DFT results

In2Ga6Se5S3 [#156], at 0.5 GPa by PBE+D3(BJ) -> volume change -1.618 %
InGa3Se3S [P3m1], at 1.5 GPa by r2SCAN+D3(BJ) -> volume change -4.486 %
SrSnBr4 [#129], at 4 GPa by r2SCAN+rVV10 -> volume change -12.23 %
HfZrO4 (HZO) [#166], at 4.5 GPa by DFT-r2SCAN -> volume change -1.613 %
W2MoReSe8 [#156], at 6 GPa by PBE+D3(BJ) -> volume change -8.020 %
Pb5S4Se [#139], at 6 GPa by DFT (LDA) -> volume change -7.865 %
NaLiI6O16 [#81], at 2.5 GPa by DFT-PBE -> volume change -9.722 %
chalcopyrite silver aluminum selenide [#122], at 1.5 GPa by DFT-PBE -> volume change -2.626 %
In2SeS [#156], at 3 GPa by PBE+D3(BJ) -> volume change -7.734 %
alpha-NaS [P-62m], at 2 GPa by DFT-PBE -> volume change -6.216 %
gamma-molybdenum monocarbide, at 9 GPa by DFT-PBE -> volume change -2.437 %
Mo2Re2SSe7 [#156], at 2 GPa by r2SCAN+D3(BJ) -> volume change -3.987 %
TiBiSc2O6 [#155], at 6 GPa by DFT-PBE -> volume change -4.574 %
InGaN2 [P3m1], at 3 GPa by DFT-PBEsol -> volume change -1.850 %
La3Si2 [#127], at 1 GPa by DFT (LDA) -> volume change -1.456 %
TiTaN2 [P-6m2], at 8 GPa by DFT (LDA) -> volume change -2.210 %
SrPbTi2O6 [P4mm], at 2.5 GPa by DFT-PBE -> volume change -3.808 %
SnCSi2O8 [#156], at 3 GPa by DFT-PBEsol -> volume change -2.052 %
RbLiTa2O6 [#155], at 5 GPa by DFT-PBEsol -> volume change -3.720 %
Na3SbS3 (sodium thioantimonite) [#161], at 6 GPa by DFT-PBEsol -> volume change -14.46 %
SnZn3Te4 [P4/mmm], at 2 GPa by DFT-r2SCAN -> volume change -3.304 %
Ga3Al2As3Sb2 [#119], at 3 GPa by DFT-PBE -> volume change -4.740 %
DyNbS4 [#119], at 2 GPa by DFT-PBEsol -> volume change -4.339 %
EuCo2Al9 [#191], at 15 GPa by DFT-PBE -> volume change -12.42 %